First-principles data

compound; case; method; remark; In 1s XPS binding energy shift (initial-state approximation) referenced to the mean of all In sites in the defect-free film [eV]; initial-state ΔBE(In 1s) vs. the same atom without the defect [eV]
amorphous InGaZnO4; "In atom (bonded to 5 O; 3.24 Å from the defect) at interstitial H (charge -1; as H on metal; nearest metals Ga at 1.8 Å, In at 2.0 Å, Zn at 2.3 Å, Ga at 2.9 Å and In at 3.2 Å)"; r2SCAN; "not checked against measurements; a learned potential made the glass; usually not the lowest form at this charge; includes a lasting rearrangement of the glass; without the cell's charged background, about 0.2 eV higher per unit of positive charge; with the core hole its sign may differ"; -0.23; 0.00